Computed values

the surface reaction HCOOH_ads → COOH_ads + H_ads on Ru(0001) with 9.8 × 10¹⁴ cm⁻² of preadsorbed O (periodic surface cell of 1.02 square nanometres) was studied in rev-vdW-DF2 (remark: this method missed its lab check on clean surfaces' barriers; the barrier may be too high, as the path starts above the reactants' lowest state), where its forward activation barrier from the adsorbed reactant equals 1.06 eV, its reverse reaction barrier with respect to separately adsorbed products equals 0.89 eV and its change in transition-state energy from the clean surface, with both energies relative to the gas equals 0.76 eV.